Crystal, Space group, Theory, Remark, Total magnetic moment per atom [μB/atom]
cubic Pt6ZnSb, "Fm-3m, cubic", r2SCAN, -, 0.0
orthorhombic AgSbSe, "Pnma, orthorhombic", r2SCAN, -, 0.0
monoclinic CuSn2As3, "Cc, monoclinic", r2SCAN+rVV10, -, 0.0
orthorhombic MgPd4Cu, "Cmmm, orthorhombic", r2SCAN, -, 0.0
Nb3N2, R-3c, HSE06, -, 0.0
trigonal Hg3SnO2F6, "P-3m1, trigonal", HSE06+D3, -, 0.0
orthorhombic Ca7AgPt24O48, "Cmmm, orthorhombic", r2SCAN, the magnetic order is undecided, 0.0
SbAsSe3, P21/c, r2SCAN+rVV10, -, 0.0
orthorhombic Fe3Sb2O4Br4, "Cmce, orthorhombic", r2SCAN+rVV10, -, 0.0
monoclinic KTlCO3, "C2/m, monoclinic", r2SCAN+rVV10, -, 0.0
HfSe2Br2, C2/m, HSE06+D3, -, 0.0
rhombohedral Sn3WO6, "R-3, rhombohedral", HSE06, -, 0.0